HgAuTe<sub>2</sub> (space group #166); r²SCAN+rVV10; ΔE (chalcopyrite − this phase) 28 meV/atom